Computed values

compound, theory, Ga–Sb distance to the 4 nearest Sb neighbors [Å], Ga–Sb stretching force constant for the 4 nearest Sb neighbors [eV/Å²]
gallium antimonide-I, r²SCAN, 2.66, 5.1